Calculated properties

optB88-vdW//r2SCAN+rVV10 run on amorphous SiO2 with 4.1 OH per nm², carrying the product of O-H* + Mo(cht)(CO)3 → O-Mo(CO)3(cht·H)*, H2 adsorbed, 1.45 nm² periodic slab model (remark: not checked against measurements; one patch of a glass that a learned potential made; the slab has a lower form) finished: molecular adsorption energy (negative if bound) = -0.19 eV